Calculated properties

## gas-phase reaction CH3C(CH3)C(CH3)CH3 → CH3C(CH2)C(CH3)CH3 + H
a collision-limit estimate on r2SCAN-D4//PBE0-D3(BJ) with Lindemann falloff results
remark: not checked against measurements
log10 of an upper bound on the rate constant in s⁻¹ (300 °C, in 100 Pa of N2): -13.0

## the gas-phase reaction CH3NHCCH → CHCNH + CH3
a collision-limit estimate on r2SCAN-D4//PBE0-D3(BJ) with Lindemann falloff results
remark: not checked against measurements
log10 of an upper bound on the rate constant in s⁻¹ (300 °C, in 100 Pa of N2): -4.6

## the gas-phase reaction cyclo[C(CH2CH3)(SiH3)CHCHCHCH] → EtCp + SiH3
a collision-limit estimate on PBE0-D3(BJ) with Lindemann falloff results
remark: not checked against measurements
log10 of an upper bound on the rate constant in s⁻¹ (300 °C, in 100 Pa of N2): -5.0

## gas-phase reaction Al(CH3O)Cl2 → Al(HCHO)Cl2 + H
a collision-limit estimate on PBE0-D3(BJ) with Lindemann falloff results
remark: not checked against measurements
log10 of an upper bound on the rate constant in s⁻¹ (300 °C, in 100 Pa of N2): -17.4

## the gas-phase reaction CH3CHNH → CH3CHN + H
a collision-limit estimate on ωB97M-V//PBE0-D3(BJ) with Lindemann falloff results
remark: not checked against measurements
log10 of an upper bound on the rate constant in s⁻¹ (300 °C, in 100 Pa of N2): -17.4

## gas-phase reaction NiI2 → NiI + I
a collision-limit estimate on ωB97M(2)//PBE0-D3(BJ) with Lindemann falloff results
remark: not checked against measurements; spin-orbit coupling is treated only roughly
log10 of an upper bound on the rate constant in s⁻¹ (300 °C, in 100 Pa of N2): -9.4

## gas-phase reaction Al(CH3)2I → Al(CH3)I + CH3
a collision-limit estimate on ωB97M-V//PBE0-D3(BJ) with Lindemann falloff results
remark: not checked against measurements
log10 of an upper bound on the rate constant in s⁻¹ (300 °C, in 100 Pa of N2): -13.7

## gas-phase reaction cyclo[C(CH3)(SiH3)CHCHCHCH] → cyclo[C(SiH3)CHCHCHCH] + CH3
a collision-limit estimate on r2SCAN-D4//PBE0-D3(BJ) with Lindemann falloff results
remark: not checked against measurements
log10 of an upper bound on the rate constant in s⁻¹ (300 °C, in 100 Pa of N2): -5.1